DFT results

PET-MAD-S 1.6 (machine-learned potential) run on InAlPSb in P3m1 finished: Hill shear modulus = 28.01 GPa, Young's modulus E in the Hill approximation = 72.14 GPa, C11 = 96.44 GPa, C12 = 41.58 GPa, C13 = 28.61 GPa, C33 = 119.8 GPa
PET-MAD-S 1.6 (machine-learned potential) run on Na3TeF in Pm-3m finished: Hill shear modulus = 29.57 GPa, Young's modulus E in the Hill approximation = 69.34 GPa, C11 = 83.35 GPa, C12 = 11.24 GPa, C44 = 25.90 GPa, Hill-averaged Poisson ratio = 0.172
MACE-MPA-0 (machine-learned potential) run on Ca3Ag2Ge4 in C2/m finished: Hill shear modulus = 22.15 GPa, Young's modulus E in the Hill approximation = 58.12 GPa, Hill-averaged Poisson ratio = 0.312, isotropic aggregate VP = 4.002 km s⁻¹, speed of sound (shear waves, polycrystal) = 2.092 km s⁻¹, elastic-constant Debye temperature TD = 245.6 K
PET-OMat-S+D3(BJ) (machine-learned potential) run on Cs2HfBr4ClI in I4mm finished: Hill shear modulus = 5.91 GPa, Young's modulus E in the Hill approximation = 15.12 GPa, C11 = 19.96 GPa, C12 = 5.27 GPa, C13 = 8.94 GPa, C33 = 16.68 GPa
GGA-PBEsol run on Cs2LiAlCl6 in P-3m1 finished: Hill shear modulus = 7.42 GPa, Young's modulus E in the Hill approximation = 18.94 GPa, C11 = 29.02 GPa, C12 = 9.61 GPa
PET-OMAD-S (machine-learned potential) run on Ti2Al3 in I4/mmm finished: Hill shear modulus = 36.83 GPa, Young's modulus E in the Hill approximation = 97.38 GPa, C11 = 163.3 GPa, C12 = 51.79 GPa, C13 = 46.58 GPa, C33 = 208.1 GPa
PET-OMat-S (machine-learned potential) run on Ti4Co5Cu in P4/mmm finished: Hill shear modulus = 62.37 GPa, Young's modulus E in the Hill approximation = 165.2 GPa, C11 = 220.5 GPa, C12 = 147.2 GPa, C13 = 114.3 GPa, C33 = 219.6 GPa
PET-OMat-S (machine-learned potential) run on TiNb2Si6 in C222 finished: Hill shear modulus = 117.3 GPa, Young's modulus E in the Hill approximation = 283.1 GPa, Hill-averaged Poisson ratio = 0.207, isotropic aggregate VP = 7.904 km s⁻¹, speed of sound (shear waves, polycrystal) = 4.804 km s⁻¹, elastic-constant Debye temperature TD = 646.5 K